We ran scalar-relativistic r2SCAN on an isolated pair of neutral N and Ni atoms (lowest electronic state found, spin-unrestricted) and found that its 2M_S at R = 0.125 Å is 1, its 2M_S at R = 0.15 Å is 1, its 2M_S at R = 0.2 Å is 1, its 2M_S at R = 0.25 Å is 1, its 2M_S at R = 0.3 Å is 1 and its 2M_S at R = 0.35 Å is 1. When the reaction C2H4(g) → C2H4* (addition to dangling bonds; one C atom bonds to the bare site) at a bare C atom on otherwise H-covered 4H-SiC(000-1) (neighbouring C atom carrying H, lateral cell area 0.98 nm²) is calculated with r2SCAN+rVV10, the d(C-C) of the new bond, product is 1.58 angstrom.